First-principles data

LiBiPb2O6 (No. 146), Ta_Pb (site 2 of 2), 1 in every 6 substituted by rSCAN → calculated widest gap near the Fermi level 0.945 eV, calculated gap between filled and empty levels 0.000 eV
YGa2N3 (No. 156), neutral N_i, 24-atom supercell by PBE → calculated gap between filled and empty levels 0.000 eV
PdSn4 (1 1 0) (No. 68), 8.4 Å thin film by PBEsol → mean distance to the nearest neighbour 2.695 Å, distance between the film's outermost nuclei 7.329 Å, shortest distance between two atoms 2.674 Å
ordered Sn0.125Si0.375Ge0.5 (No. 215) by revPBE (remark: doubtful: it includes the strain energy of another functional's geometry) → formation energy 0.09 eV/atom
GdCoNi4 (No. 65) by PBEsol → calculated band gap 0.00 eV
In2O3 (Pbcn), (010) surface, 8.4 Å film by HSE06@PBE → electron affinity 6.12 eV [experiment: In2O3 (Ia-3): electron affinity 4.45 eV]
PdSe2 (0 0 1) (No. 205), 9.4 Å thin film by PBE → mean distance to the nearest neighbour 2.474 Å, distance between the film's outermost nuclei 7.884 Å, shortest distance between two atoms 2.401 Å
InGaSSe (No. 8) by r2SCAN+D3(BJ) → hole mass (harmonic mean over directions) 0.355 m_e
Th2S3-type Ti2O3 (0 0 1), 16.4 Å thin film by AM05 → ionization potential 3.15 eV
BPC2 (1 1 0) (No. 17), 8.6 Å thin film by PET-OMat-S (machine-learned potential) → surface energy 1.66 J/m2
ordered NiGe0.125Si0.875 (No. 8) by LDA → density of states within about 0.4 eV of the Fermi level 0.294 states/eV per atom
W2Mo5 (0001) (No. 166), 6.3 Å thin film by PBEsol → surface energy 3.52 J/m2
TiSi, (010) film, about 8 Å thick, with Hf for the outermost Ti by PBEsol → work function 3.61 eV
Pd (Fm-3m), Ga substituting for Pd, 1 in 27 by PBEsol (remark: doubtful: the average over energy may be far from the value at the Fermi level itself, and can even change the other way) → density of states within about 0.4 eV of the Fermi level 1.368 states/eV per atom
In5Sb4Bi (1 0 0) (No. 44), 4.7 Å thin film by AM05 → ionization potential 4.56 eV
GeSb2Te4 (No. 160), 2D form, number of layers: 2 by LDA (remark: doubtful) → work function 5.38 eV